Computed values

formula & symmetry & functional & shear modulus [GPa] & Young's modulus [GPa] & Poisson ratio & density [g/cm³] & hydrostatic bulk modulus [GPa] & universal anisotropy index \\
\hline
Ba$_{2}$MgZn$_{4}$Si$_{3}$ & P$\bar{4}$m2, No. 115 & r2SCAN meta-GGA & 40.4 & 98.5 & 0.22 & 5.01 & 58.4 & 0.20 \\